First-principles data

r²SCAN run on (010) Ga2Zn2Ag7 surface (Imm2, No. 44), film thickness 5.9 Å (remark: doubtful) finished: density of states within about 0.2 eV of the Fermi energy = 0.259 states/eV per atom